| Compound | Functional | Remark | Mean coordination by solid-angle shells | Mean bond length by solid-angle shells [Å] |
|---|---|---|---|---|
| Zr-P-Ta metallic glass (24 at.% P and 6 at.% Ta, balance Zr) | DFT (r2SCAN) | a learned potential made the glass; the density missed its lab check | 11.807 | 3.067 |
| Fe-Co-Hf metallic glass (22 at.% Co and 10 at.% Hf, balance Fe) | DFT (r2SCAN) | a learned potential made the glass; the density missed its lab check | 12.660 | 2.629 |